Calculated properties

At the r2SCAN+U level, triclinic InV₃O₈ (P1, No. 1) shows a shear elastic modulus of 45 GPa and a Young's modulus E of 123 GPa.

According to r2SCAN+U, triclinic Y₇Cu₁₅ZnTaO₃₂ (P1, No. 1) has a shear elastic modulus of 73 GPa and a Young's modulus E of 192 GPa.

According to r²SCAN, orthorhombic Zr₁₂CdTlC₆Te₄ (Amm2, No. 38) has a shear elastic modulus of 77 GPa and a Young's modulus E of 192 GPa.

According to r²SCAN, trigonal Cs₃Ti₈O₈N₄ (P3̄m1, No. 164) has a shear elastic modulus of 45 GPa and a Young's modulus E of 120 GPa.